Calculated properties

With r²SCAN with HSE06 band edges, we obtain for Ge_Al in ordered Ga0.125Al0.875N in Cm, no. 8 (an ordered alloy, on the 4b site with 4 N neighbours at a mean 1.89 Å, with the pure elements as reservoirs) (remark: not checked against measurements) a defect formation energy with EF halfway between the VBM and CBM of 2.90 eV and an equilibrium charge state for a mid-gap Fermi level of 1 e.

Calculations on Cr on Mo's site in 3R-MoS2 in R3m (with the pure elements as reservoirs) with r²SCAN+rVV10 with HSE06 band edges (remark: not checked against measurements) yield a defect formation energy with EF halfway between the VBM and CBM of 1.15 eV and an equilibrium charge state for a mid-gap Fermi level of 0.00 e.

Calculations on K_i in InP (with the pure elements as reservoirs) with r²SCAN+rVV10 with HSE06 band edges (remark: a lower state may be missing; not checked against measurements) yield a defect formation energy with EF halfway between the VBM and CBM of 1.38 eV and an equilibrium charge state for a mid-gap Fermi level of 1 e.

Calculations on Se_O in cubic Y2O3 (with the pure elements as reservoirs) with HSE06 hybrid DFT (remark: not checked against measurements) yield a defect formation energy with EF halfway between the VBM and CBM of 4.88 eV, an equilibrium charge state for a mid-gap Fermi level of 0.00 e, an E_form at the VBM (q = +4) of -1.25 eV, an E_form at the VBM (q = +2) of 1.02 eV and an E_form at the VBM (q = 0) of 4.88 eV.

Calculations on La_Sb in rhombohedral Sb2Te3 (with the pure elements as reservoirs) with HSE06 hybrid DFT (remark: an unsure finite-size correction; a hybrid suits this metal reservoir poorly; not checked against measurements) yield a defect formation energy with EF halfway between the VBM and CBM of -3.73 eV, an equilibrium charge state for a mid-gap Fermi level of 0.00 e and an E_form at the VBM (q = 0) of -3.73 eV.

Calculations on interstitial Zn in alpha-quartz SiO2 in P3221 (with the pure elements as reservoirs) with rev-vdW-DF2 with HSE06 band edges (remark: a lower state may be missing; an unsure finite-size correction; not checked against measurements) yield a defect formation energy with EF halfway between the VBM and CBM of 2.60 eV and an equilibrium charge state for a mid-gap Fermi level of 2 e.

With rev-vdW-DF2 with HSE06 band edges, we obtain for Ir on Hf's site in monoclinic HfO2 in P21/c (with the pure elements as reservoirs) (remark: not checked against measurements) a defect formation energy with EF halfway between the VBM and CBM of 10.00 eV and an equilibrium charge state for a mid-gap Fermi level of -1 e.

With rev-vdW-DF2 with HSE06 band edges, we obtain for Ti_Zr in ZrO2 in Pca21, no. 29 (with the pure elements as reservoirs) (remark: not checked against measurements) a defect formation energy with EF halfway between the VBM and CBM of 1.64 eV and an equilibrium charge state for a mid-gap Fermi level of 0.00 e.

With rev-vdW-DF2 with HSE06 band edges, we obtain for Na_B in BN in F-43m, no. 216 (with the pure elements as reservoirs) (remark: not converged with the cell's size; not checked against measurements) a defect formation energy with EF halfway between the VBM and CBM of 9.85 eV and an equilibrium charge state for a mid-gap Fermi level of -2 e.

With HSE06 hybrid DFT, we obtain for Sn_Se in 2H-MoSe2 (with the pure elements as reservoirs) (remark: not checked against measurements) a defect formation energy with EF halfway between the VBM and CBM of 2.84 eV, an equilibrium charge state for a mid-gap Fermi level of -1 e, an E_form at the VBM (q = 0) of 2.93 eV, an E_form at the VBM (q = -1) of 3.55 eV and an E_form at the VBM (q = -2) of 4.54 eV.

With r²SCAN with HSE06 band edges, we obtain for a Na substitutional on Sc in ordered Sc0.125Al0.875N in Cm (atomically ordered alloy, each species in equilibrium with its pure elemental phase) (remark: not checked against measurements) a defect formation energy with EF halfway between the VBM and CBM of 6.03 eV and an equilibrium charge state for a mid-gap Fermi level of -2 e.

Calculations on Zn_Ge in Ge (with the pure elements as reservoirs) with r²SCAN with HSE06 band edges (remark: an unsure finite-size correction; not checked against measurements) yield a defect formation energy with EF halfway between the VBM and CBM of 0.69 eV and an equilibrium charge state for a mid-gap Fermi level of -2 e.

With r²SCAN with HSE06 band edges, we obtain for Mn_i in Si (with the pure elements as reservoirs) (remark: a lower state may be missing) a defect formation energy with EF halfway between the VBM and CBM of 1.37 eV and an equilibrium charge state for a mid-gap Fermi level of 1 e.

With r²SCAN with HSE06 band edges, we obtain for Mn_i in rutile (TiO2) (in the growth that favours it most, with chemical potentials relative to the elements of -0.65 eV for Mn) (remark: a lower state may be missing; not checked against measurements) a defect formation energy with EF halfway between the VBM and CBM of -2.86 eV.

Calculations on Ga on Al's site in MgAl2O4 spinel in Fd-3m (with the pure elements as reservoirs) with rev-vdW-DF2 with HSE06 band edges (remark: not checked against measurements) yield a defect formation energy with EF halfway between the VBM and CBM of 3.20 eV and an equilibrium charge state for a mid-gap Fermi level of 0.00 e.

Calculations on Y_Al in Al7BN8 in Cm, no. 8 (an ordered alloy, on the 4b site with 4 N neighbours at a mean 1.90 Å, with the pure elements as reservoirs) with rev-vdW-DF2 with HSE06 band edges (remark: not converged with the cell's size; not checked against measurements) yield a defect formation energy with EF halfway between the VBM and CBM of 1.48 eV and an equilibrium charge state for a mid-gap Fermi level of 0.00 e.

With r²SCAN with HSE06 band edges, we obtain for C on Ta's site in ferroelectric LiTaO3 in R3c (with the pure elements as reservoirs) (remark: not checked against measurements) a defect formation energy with EF halfway between the VBM and CBM of 8.21 eV and an equilibrium charge state for a mid-gap Fermi level of -1 e.

Calculations on Mg_i in ceria (CeO2) in Fm-3m, no. 225 (with the pure elements as reservoirs) with r²SCAN with HSE06 band edges (remark: a lower state may be missing; not checked against measurements) yield a defect formation energy with EF halfway between the VBM and CBM of -1.62 eV and an equilibrium charge state for a mid-gap Fermi level of 2 e.

With r²SCAN with HSE06 band edges, we obtain for C_Sr in cubic SrTiO3 in Pm-3m, no. 221 (with the pure elements as reservoirs) (remark: not checked against measurements) a defect formation energy with EF halfway between the VBM and CBM of 5.71 eV and an equilibrium charge state for a mid-gap Fermi level of 2 e.

Calculations on In_Al in yttrium aluminum garnet (Y3Al5O12) (on the 16a site with 6 O neighbours at a mean 1.92 Å, with the pure elements as reservoirs) with r²SCAN with HSE06 band edges (remark: not checked against measurements) yield a defect formation energy with EF halfway between the VBM and CBM of 4.28 eV and an equilibrium charge state for a mid-gap Fermi level of 0.00 e.

With r²SCAN with HSE06 band edges, we obtain for Sb on P's site in zinc-blende AlP in F-43m (with the pure elements as reservoirs) (remark: not checked against measurements) a defect formation energy with EF halfway between the VBM and CBM of 1.60 eV and an equilibrium charge state for a mid-gap Fermi level of 0.00 e.

Calculations on Ru_i in ordered InAs0.25P0.75 in P-43m, no. 215 (an ordered alloy, with the pure elements as reservoirs) with r²SCAN+rVV10 with HSE06 band edges (remark: a lower state may be missing; not checked against measurements) yield a defect formation energy with EF halfway between the VBM and CBM of 2.90 eV and an equilibrium charge state for a mid-gap Fermi level of 1 e.

Calculations on W_Ga in GaSb (with the pure elements as reservoirs) with HSE06 hybrid DFT (remark: an unsure finite-size correction; a hybrid suits this metal reservoir poorly; not checked against measurements) yield a defect formation energy with EF halfway between the VBM and CBM of 4.07 eV, an equilibrium charge state for a mid-gap Fermi level of 0.00 e, an E_form at the VBM (q = +1) of 3.71 eV, an E_form at the VBM (q = 0) of 4.07 eV and an E_form at the VBM (q = -1) of 4.87 eV.

With rev-vdW-DF2 with HSE06 band edges, we obtain for Br_N in ordered In0.125Al0.875N in Cm, no. 8 (an ordered alloy, on the 2a site with 4 Al neighbours at a mean 1.94 Å, with the pure elements as reservoirs) (remark: a lower state may be missing; not converged with the cell's size; not checked against measurements) a defect formation energy with EF halfway between the VBM and CBM of 3.42 eV and an equilibrium charge state for a mid-gap Fermi level of 2 e.

With r²SCAN with HSE06 band edges, we obtain for Sn_Ta in B-Ta2O5 (with the pure elements as reservoirs) (remark: not checked against measurements) a defect formation energy with EF halfway between the VBM and CBM of 5.41 eV and an equilibrium charge state for a mid-gap Fermi level of -1 e.

Calculations on Al on C's site in Si2CN4 in Aea2 (with the pure elements as reservoirs) with rev-vdW-DF2 with HSE06 band edges (remark: not converged with the cell's size; not checked against measurements) yield a defect formation energy with EF halfway between the VBM and CBM of 1.62 eV and an equilibrium charge state for a mid-gap Fermi level of -1 e.

With rev-vdW-DF2 with HSE06 band edges, we obtain for Si_i in CdI2-type HfS2 (with the pure elements as reservoirs) (remark: a lower state may be missing; the guest may have taken a host atom's site; not checked against measurements) a defect formation energy with EF halfway between the VBM and CBM of 0.33 eV and an equilibrium charge state for a mid-gap Fermi level of 2 e.

With HSE06 hybrid DFT, we obtain for S_O in ZnInGaO4 in R3m, no. 160 (on the 3a site with 1 Ga + 3 Zn neighbours at a mean 1.98 Å, with the pure elements as reservoirs) (remark: not checked against measurements) a defect formation energy with EF halfway between the VBM and CBM of 2.58 eV, an equilibrium charge state for a mid-gap Fermi level of 0.00 e and an E_form at the VBM (q = 0) of 2.58 eV.

With rev-vdW-DF2 with HSE06 band edges, we obtain for interstitial Fe in wurtzite InN in P63mc (with the pure elements as reservoirs) (remark: an unsure finite-size correction; a lower state may be missing; not checked against measurements) a defect formation energy with EF halfway between the VBM and CBM of 0.95 eV and an equilibrium charge state for a mid-gap Fermi level of 2 e.

With HSE06 hybrid DFT, we obtain for Nb_Bi in orthorhombic SrBi2Ta2O9 in Cmc21, no. 36 (with the pure elements as reservoirs) (remark: a hybrid suits this metal reservoir poorly; not checked against measurements) a defect formation energy with EF halfway between the VBM and CBM of -4.97 eV, an equilibrium charge state for a mid-gap Fermi level of 2 e and an E_form at the VBM (q = +2) of -8.76 eV.

With HSE06 hybrid DFT, we obtain for In_Ge in zincblende Ge0.5Si0.5 (with the pure elements as reservoirs) (remark: not checked against measurements) a defect formation energy with EF halfway between the VBM and CBM of 1.16 eV, an equilibrium charge state for a mid-gap Fermi level of -1 e, an E_form at the VBM (q = 0) of 1.52 eV and an E_form at the VBM (q = -1) of 1.71 eV.

Calculations on C_Al in AlN (with the pure elements as reservoirs) with HSE06 hybrid DFT (remark: not checked against measurements) yield a defect formation energy with EF halfway between the VBM and CBM of 6.91 eV, an equilibrium charge state for a mid-gap Fermi level of 1 e, an E_form at the VBM (q = +1) of 4.11 eV, an E_form at the VBM (q = 0) of 8.05 eV and an E_form at the VBM (q = -1) of 12.08 eV.